Calculated properties

cubic NiSi2 (space group Fm-3m, #225); r2SCAN meta-GGA; mean Bader charge of Ni -0.97 e; mean Bader charge of Si 0.49 e